Calculated properties

The (103) face of Cu₂PS₄ (I-4) was studied in the study of adsorption in HSE06+D4 (starting from r2SCAN's structures), where its E_ads(S) from HSE06+D4 equals -0.46 eV.